Simulation summary

1. Y3GeTe2 [P-3m1]: AM05 density of states N(E) averaged over approximately EF ± 0.2 eV 0.331 states/eV per atom
2. Cd3HgS2Te2 [R3m]: DFT (PBEsol) G_Hill 14.70 GPa, polycrystalline Young's modulus (Hill) 40.05 GPa, c11 71.86 GPa, c12 37.45 GPa, c13 34.19 GPa, c33 79.42 GPa
3. CsI2 [C2/m], ε_biax = +1% in the (100) plane: r2SCAN meta-GGA lowest ω_opt(Γ) (< 0 if imaginary) 13.26 cm-1, average ε∞ 3.981, zero-frequency electronic refractive index (directional average) 1.995
4. Zr2Pt2GaSb [I-42d], +2.4% [110] uniaxial strain: DFT (PBEsol) E_strain 6.277 meV/atom, uniaxial tensile stress (negative in compression) 4.156 GPa